{"compound": "interstitial O near the SiO₂/Si₀.₅Ge₀.₅(001) interface, with Si₀.₅Ge₀.₅ strained to match Si", "system": "3.7 Å into the amorphous SiO2 from interface 2, bonded to 1 O + 1 Si at charge 0, bonded to 2 Si at charge -2, Fermi level at the VBM of Si0.5Ge0.5, against O2 molecules", "method": "DFT (r2SCAN)", "remark": "one site in one model; not converged with the cell's size; its depth differs with its charge; not checked against measurements", "ΔH_f (q = -2) [eV]": -0.08}
{"compound": "monoclinic HfO₂", "space_group": "P2₁/c", "system": "complex formed by Nb at the Hf position and H in an interstitial position, charge -1, C1 symmetry, local vibrational mode: the 2nd highest of 3", "method": "DFT (r2SCAN)", "kinetic energy distribution (KED) fraction for the H atom in the defect": 0.95, "fractional contribution to the kinetic energy of the mode from one oxygen atom located 2.14 Å from the defect hydrogen": 0.03}
{"compound": "gas-phase ion-pair formation e⁻ + TeCl(OtBu) → Te(OtBu)⁺ + Cl⁻ + e⁻", "method": "B2GP-PLYP-D3(BJ)//ωB97X-D3(BJ)", "remark": "not checked against measurements", "thermochemical threshold at 0 K [eV]": 7.01}
{"compound": "GaN(0001) surface with 3/4 ML NH₂ and 1/4 ML NH₃ atop the surface Ga atoms", "system": "etch step *Ga + *NH2 + HF(g) + HF(g) → *Ga-F + HF(g) + NH3(g) (HF turning NH2 into NH3, with a second HF as the proton's relay), surface area of 1.05 nm² per cell", "method": "r2SCAN+rVV10", "remark": "the polar slab has an unscreened field; the saddle covers only a later part of the step", "zero-point energy (ZPE) contribution to the barrier height, relative to the path's starting point [eV]": 0.04, "zero-point energy correction to the transition-state energy, relative to the separated reactants [eV]": 0.28}
{"compound": "HfZrO4", "space_group": "Pc", "system": "Si on Hf's site next to W on Hf's site, polar orthorhombic phase, Hf and Zr in alternate (001) planes, charge 0, spin 1, about C1 symmetry, nucleus: Si with 4 O at 1.65 to 1.70 Å, part of the defect, 4.15 Å from the atom with the most spin", "method": "DD-PBE0 on HSE06 geometries", "Voronoi atomic spin population ρ [electrons]": 0.002}
{"compound": "(2×2) phase of fcc-site O on Ir(111) at 1/4 ML coverage", "system": "C atom (bonded to 3 H and C; one of 3 alike) of intact adsorbed tBuOH, adsorbed at an areal density of 0.98/nm²", "method": "r2SCAN ΔSCF on r2SCAN+rVV10 geometries", "remark": "not checked against measurements; the hole is probably overscreened in this small cell", "core-level C 1s binding-energy shift (relative to C bonded to 3 H and C in gaseous tBuOH, after adding the adsorbate-free surface's work function) [eV]": -0.36, "final-state (screening) part of the C 1s shift (relative to C bonded to 3 H and C in gaseous tBuOH, after adding the adsorbate-free surface's work function) [eV]": -1.58}
{"compound": "polar orthorhombic (Pca21) Hf0.5Zr0.5O2 with Sr on 6.25% of the cation sites and compensating vacancies on 3.12% of the O sites", "system": "clamped to the polar phase's (111) plane at +2% biaxial strain, in its own lowest orientation, one quasi-random Hf15Zr15Sr2O62 cell", "method": "r2SCAN+rVV10", "remark": "the best-oriented polar phase is strongly distorted", "effective coordination of Sr atoms": 6.9, "average first-shell bond length of Sr [Å]": 2.502, "effective coordination of Hf atoms": 6.5, "average first-shell bond length of Hf [Å]": 2.128, "effective coordination of Zr atoms": 6.4, "average first-shell bond length of Zr [Å]": 2.144}
{"compound": "hexagonal La2O3", "space_group": "P-3m1", "system": "Al on La's site next to Zr on La's site, charge 0, spin 1/2, about Cs symmetry, nucleus: O with 1 Al at 1.78 Å, 1 Zr at 2.34 Å and 2 La at 2.51 Å, 2.34 Å from the atom with the most spin", "method": "hybrid DFT (HSE06)", "remark": "this charge is never the stable one", "¹⁷O A_iso [MHz]": -13.3, "electron–nuclear dipolar coupling constant T for ¹⁷O (A∥ = A_iso + 2T) [MHz]": -2.49, "eQV_zz/h at the ¹⁷O nucleus [MHz]": -1.52, "quadrupolar asymmetry parameter η_Q": 0.27, "Voronoi atomic spin population ρ [electrons]": 0.052, "site-projected net spin of s character (PAW sphere) [electrons]": 0.001}
{"compound": "rutile SnO₂", "space_group": "P4₂/mnm", "system": "complex formed by Sb at the Sn position and Zn at the Sn position, lowest-energy configuration for each charge state", "method": "DD-r2SCAN", "remark": "not checked against measurements", "(+1/0) level relative to the valence band maximum [eV]": 1.14, "pressure coefficient of the (+1/0) charge transition level with respect to the valence band edge [meV/GPa]": -4, "pressure derivative of the (+1/0) level depth below the conduction-band minimum [meV/GPa]": 58}
{"compound": "C-type Y₂O₃", "system": "Bi at the Y position, 6-fold O-coordinated Y site, mean distance 2.28 Å, total magnetic moment 1 μB for q = -1 and 0 μB for q = -2, metastable configuration for q = -2", "method": "hybrid DFT (HSE06)", "remark": "one charge is never the lowest (negative U); the host also self-traps holes; such barriers missed their lab check, and real ones can be far lower", "activation barrier for capture of a hole at charge -2, Marcus model [eV]": 2.16}
{"compound": "MgZnO₂, Pmc2₁ phase, with 6.25% of Zn replaced by Ce (1.3 × 10^21 cm^-3)", "system": "periodically doped ordered alloy, neutral impurities, r2SCAN cell parameters from before doping, excluding SOC", "method": "TASK on r2SCAN geometries", "remark": "the same calculation in HSE06 missed its lab check", "calculated dopant-induced band-gap change ΔE_g between host-derived band edges [eV]": 0.008}
{"compound": "NiAl3", "space_group": "Pnma", "system": "cementite-type structure, axes c < a < b, in tension along [100], other stresses relaxed", "method": "RPBE", "remark": "the same calculation in r2SCAN missed its lab check", "ideal tensile strength σ_ideal at the first Cauchy stress maximum [GPa]": 10.6}